Simulation summary

crystal  symmetry  case  method  result
HfLa2Se5  Pnma, no. 62  -  HSE06  atomic volume 24.8 Å³ per atom
Mo3Ba4O10  Cmce, no. 64  NSP calculation  HSE06  theoretical minimum vertical gap between the valence and conduction bands 0.17 eV; volumetric mass density 6.40 g cm⁻³